r2SCAN+rVV10 run on MgSiTe₃ (Pcca) finished: volume = 34 Å^3/atom
DFT-r2SCAN run on Sr₄FeOS₄ (Cmc2₁) finished: maximum local moment m_max = 3.05 μ_B, μ_0M_s = 0.00 T, FM stabilisation energy against the most favourable competing order = -134 meV per magnetic atom
DFT-r2SCAN run on W3NiB3 (Cmcm) finished: magnetic moment per atom = 0.0 μB/atom
DFT-HSE06 run on K2HfF6 (P-3m1) finished: calculated VBM–CBM gap = 9.5 eV